DFT results

r2SCAN meta-GGA gives Ni on Cu sites at the (211) twin boundary in θ-CuAl2 (solute on the Cu site 2.8 Å away from the interface plane, boundary area of 0.74 nm² per solute atom) (remark: not checked against measurements) a segregation energy from a substitutional site in bulk CuAl2 (negative if bound) of -0.13 eV.